Computed values

crystal  space group  functional  remark  formation energy [eV per atom]
YAg₃Si₂  P6/mmm  PET-OMat-S (machine-learned potential)  -  -0.07
ordered PtGe₀.₅Si₀.₅  Pmc2₁  r2SCAN+SOC  doubtful: it includes the strain energy of another functional's geometry  -0.53